{"formula": "cubic YSe(100)/δ-TaNi3(001) stack", "xc": "r2SCAN+rVV10", "work of separation W_sep [J/m2]": 2.54, "minimum atom–atom distance between film and substrate [Å]": 2.44, "work function difference (YSe minus TaNi3) [eV]": -2.28}
{"formula": "Pm-3m SrTl(110) on P63mc InN(11-20)", "xc": "r2SCAN+rVV10", "remark": "this method failed a lab check: work of separation", "work of separation W_sep [J/m2]": 1.49}